Crystal  Symmetry  Theory  Modulus of rigidity [GPa]  Young's modulus (Y) [GPa]
triclinic Ta<sub>48</sub>Ge<sub>15</sub>Sb  #1  r²SCAN  72  195
Zr4MoRuC2N2  Pmma  r²SCAN  155  384
orthorhombic ZrZnSi  #62  r²SCAN  86  212
triclinic Si<sub>39</sub>BC<sub>39</sub>As  #1  r²SCAN  200  462
monoclinic Pr<sub>2</sub>Si<sub>2</sub>S<sub>7</sub>  #14  r²SCAN  9  26
tetragonal HfNi<sub>4</sub>P<sub>4</sub>  #123  r²SCAN  52  140
tetragonal KGaGeSe<sub>4</sub>  #82  r²SCAN+rVV10  10.2  26.3
K16Cd8Te15  C2  r²SCAN+rVV10  7  18
orthorhombic Ba<sub>6</sub>Al<sub>2</sub>TeO<sub>12</sub>  #69  r²SCAN+rVV10  38  100
Co23B6  Fm-3m  r²SCAN  82  221
monoclinic BeAl<sub>4</sub>B<sub>2</sub>O<sub>10</sub>  #7  r²SCAN  137  332
orthorhombic WNiPd  #59  r²SCAN  111  292
monoclinic TlZnB<sub>5</sub>O<sub>10</sub>  #14  r²SCAN  60  154
triclinic Ba<sub>16</sub>CrV<sub>7</sub>F<sub>48</sub>  #2  r²SCAN+U  18  46
As2Te3  Pnma  r²SCAN+rVV10  13  34
orthorhombic AlSb<sub>2</sub>  #36  r²SCAN+rVV10  15  39
triclinic Au<sub>8</sub>Ge<sub>5</sub>P<sub>11</sub>  #1  r²SCAN  39  103
cubic YBi<sub>3</sub>O<sub>6</sub>  #206  r²SCAN  15  45
monoclinic Pt<sub>3</sub>In<sub>5</sub>  #12  r²SCAN  35  96
cubic Bi<sub>2</sub>Ge<sub>2</sub>O<sub>7</sub>  #227  r²SCAN  87  228
rhombohedral PdSnF<sub>6</sub>  #148  r²SCAN  20  49
tetragonal Cd<sub>2</sub>GeSiP<sub>4</sub>  #82  r²SCAN  41  104
cubic MgNi<sub>2</sub>Ga  #225  r²SCAN  45  121
trigonal ZnSnP<sub>2</sub>  #157  r²SCAN+rVV10  42  106